| Formula | Space group | System | Functional | Result | expt. |
|---|---|---|---|---|---|
| CsFeSi2O6 | Fdd2 | - | DFT (PBE) | maximum local magnetic moment 3.58 μB; spontaneous magnetization 0.00 T; energy by which FM order is favored over the best competing order -26 meV per magnetic atom | - |
| CsAsF4 | P21 | - | DFT (PBE) | net magnetization 0.00 μB per atom | - |
| Heusler Au₂TiIn | - | - | r2SCAN meta-GGA | formation energy from the elements -0.34 eV per atom | - |
| CaSiO₃ perovskite | I4/mcm, #140 | - | r2SCAN meta-GGA | theoretical density 4.24 g/cm³; energy above the convex hull of competing phases 194 meV atom⁻¹; energy of cohesion 6.14 eV per atom | CaSiO3 (phase not stated): density 2.915 g/cm³ (293 K) |
| MnTiO₃ | R3c, #161 | - | DFT (PBE) | formation energy from the elements -2.36 eV per atom | MnTiO3 (R-3): formation enthalpy -1358.5 kJ/mol (298 K) |
| cubic PbF₂ | - | - | HSE06 hybrid DFT | calculated band-gap energy 5.74 eV | band gap 5.0 eV (CaF2 type, approximate) |
| Ba(OH)₂·H₂O | Imm2, #44 | - | r2SCAN+rVV10 | formation energy from the elements -1.62 eV per atom | Ba(OH)2(H2O) (phase not stated): formation enthalpy -299 kcal/mol (298 K) |
| Li₂CuAsO₄ | Pmn2₁, #31 | - | DFT (PBEsol) | net magnetization 0.00 μB per atom | - |
| LaCrTeO6 | P312 | - | r2SCAN+U | average volume per atom 13.4 Å^3/atom | - |
| La₂CuBr | R3̄m, #166 | non-spin-polarized | r2SCAN meta-GGA | calculated band-gap energy 0.00 eV | - |
| BaCaBi | P6₃/mmc, #194 | - | r2SCAN meta-GGA | average volume per atom 36.1 Å^3/atom | - |
| Ba3Mg4Cu2Ge6 | I4/mmm | - | r2SCAN meta-GGA | average volume per atom 23.1 Å^3/atom | - |